Calculated properties

Within HSE06, LiAg2SbSe4 in P-42m is found to have a m_e* of 0.76 m₀.
hcp argon was studied in HSE06+D3, where its m_e* equals 0.60 m₀. In experiments on Ar (solid, Fm-3m), the electron mass is 0.45 m_e (from Wannier series of CH3I impurity, impurity exciton spectra).
Within r2SCAN, AlBr2I in C2/m is found to have a m_e* of 1.05 m₀.
C2H7NS in Cc (at a pressure of 4.5 GPa) was studied in TASK, where its m_e* equals 2.42 m₀.
SiCl2F3At in Cmce (at a pressure of 0.5 GPa) was studied in r2SCAN+D3(BJ), where its m_e* equals 1.32 m₀.
C7H5BrO2 in P2_1 was studied in r2SCAN, where its m_e* equals 4.14 m₀.
Within mBJ, InGaZnO4 (IGZO) in R3m (shear strain of +1.5% between the [11-20] and [1-100] directions) is found to have a m_e* of 0.33 m₀. As measured, unstrained InGaZnO4 (amorphous) has an electron mass of 0.34 m_e.
Within LAK, ordered Ca3Mo0.5W0.5O6 in R-3 ([11-20] axis strained uniaxially by +3%) (remark: doubtful) is found to have a m_e* of 4.82 m₀.
Within PBEsol, ordered Ba0.25Sr0.5Ca0.25Hf0.5Ti0.5O3 in R3m is found to have a m_e* of 0.95 m₀.
Within HSE06, CsPbBr3 in P4/mbm is found to have a m_e* of 0.24 m₀.
TlRbLi2TeSe in Pm (+3% biaxial strain parallel to (001)) was studied in PBEsol, where its m_e* equals 0.41 m₀.
Pb2ScBiO6 in R-3 ([0001] axis strained uniaxially by +0.75%) was studied in mBJ, where its m_e* equals 0.56 m₀.
ScSb3Se4Te2 in Cm was studied in mTASK, where its m_e* equals 0.33 m₀.
Within r2SCAN+rVV10, ordered Sn0.5Ge0.5Se in Pm ([010] axis strained uniaxially by +1.5%) (remark: doubtful) is found to have a m_e* of 0.24 m₀.
Within LDA, GeCl3F3Si in C2/m is found to have a m_e* of 1.13 m₀.
Within LAK, BaHfBi2O8 in C2/m is found to have a m_e* of 0.34 m₀.
Within mTASK, MgMnCl6 in P312 is found to have a m_e* of 1.41 m₀.
Within rVV10, C2H6Hg in P2_1/c (at a pressure of 1 GPa) is found to have a m_e* of 0.78 m₀.
ilmenite-type zinc metastannate ([0001] axis strained uniaxially by -1%) was studied in LDA, where its m_e* equals 0.18 m₀.
CsRb2IrO4 in I-4m2 was studied in r2SCAN, where its m_e* equals 1.38 m₀.
CsKLaBiS4 in P2/m was studied in mBEEF (remark: doubtful), where its m_e* equals 0.52 m₀.
SiCl4 (tetrachlorosilane) in I-43m (at a pressure of 1 GPa) was studied in PBEsol+D3(BJ), where its m_e* equals 3.34 m₀.
ordered Cd0.25Zn0.75O in Cm was studied in LDA (remark: doubtful: the gap is so narrow that the bands may be inverted), where its m_e* equals 0.07 m₀.
Within PBEsol, ScGaNb2O8 in P-1 (+3% biaxial strain parallel to (010)) (remark: doubtful) is found to have a m_e* of 3.04 m₀.
Hf2PtSe4Te2 in Cm was studied in MS-B86bl (remark: doubtful), where its m_e* equals 0.78 m₀.
Pb4CdS5 in Immm was studied in PBEsol, where its m_e* equals 0.19 m₀.
BaAl2HfO6 in R-3 was studied in mBEEF, where its m_e* equals 0.62 m₀.
MnTcF6 in Fm-3m (in the ferromagnetic phase) was studied in r2SCAN (remark: doubtful), where its m_e* equals 4.70 m₀.
Within r2SCAN, ZnMn2SnO6 in R3 (in the ferromagnetic phase) is found to have a m_e* of 0.77 m₀.
Ga2BPAs2 in Imm2 (+2% biaxial strain parallel to (001)) was studied in LDA (remark: doubtful: the gap is so narrow that the bands may be inverted), where its m_e* equals 0.31 m₀.
Mg3Cd2HgSe6 in P3m1 (at a pressure of 2 GPa) was studied in LDA, where its m_e* equals 0.10 m₀.
Within HSE06, RbAlP in C2/m ([010] axis strained uniaxially by -0.8%) is found to have a m_e* of 0.45 m₀.